Calculated properties

| formula | space group | functional | remark | incompressibility [GPa] |
|---|---|---|---|---|
| MoAs2 | C2/m | PBEsol | - | 156 |
| rhombohedral Hg6ZnS2Se5 | R3m | Stillinger-Weber (force field) | - | 58 |
| rhombohedral Al8PAs6Sb | R3m | PET-OMat-S (machine-learned potential) | - | 65 |
| hexagonal Ti2AuNiAl2 | P-6m2 | PET-OMat-S (machine-learned potential) | - | 129 |
| YLuO2H2 | P-4m2 | PBEsol | - | 139 |
| tetragonal Ir2ZnSi | P4/mmm | SevenNet-0 (machine-learned potential) | - | 286 |
| tetragonal Nb2RuCu | P4/mmm | HISS | - | 222 |
| TiV2S3Se3 | P3m1 | rVV10 | - | 38 |
| tetragonal PdIn2 | I4/mcm | SevenNet-0 (machine-learned potential) | - | 78 |
| YPdGe2 | R-3m | MACE-MPA-0 (machine-learned potential) | - | 106 |
| cubic Pt7Zn | Fm-3m | GFN1-xTB (tight binding) | - | 176 |
| cubic Mn2OsSi | F-43m | HSE06 | not the ground state | 189 |